First-principles data

With r2SCAN+U+rVV10, we obtain for Na$_{3}$Co$_{7}$O$_{14}$ [Cm] an atomic volume of 10.9 Å3/atom.
With r2SCAN, we obtain for Pd$_{8}$Zn$_{4}$Al$_{4}$H [P4mm] (no spin) an atomic volume of 13.5 Å3/atom.